1. trigonal CSi3 [P3m1, No. 156]: LDA density of electronic states g(E) within roughly 0.4 eV on either side of the Fermi level 0.230 states/eV per atom
2. HfTiSi2, film, in (100) orientation,, about 7 Å thick (on the ordered crystal's own axes), with Nb for the outermost Ti: GGA-PBE density of electronic states g(E) within roughly 0.2 eV on either side of the Fermi level 0.668 states/eV per atom